DFT results

| Crystal | Space group | Case | Method | Calculated lowest direct bandgap [eV] |
|---|---|---|---|---|
| Cd3ZnTe2Se2 | Pm | -2.25% biaxial strain in the (001) plane, other dimensions held | HSE06 hybrid DFT | 1.446 |
| tetragonal perovskite potassium niobate | - | (001) biaxial strain, ε = -0.8% | GW (G0W0 from LDA) | 4.013 |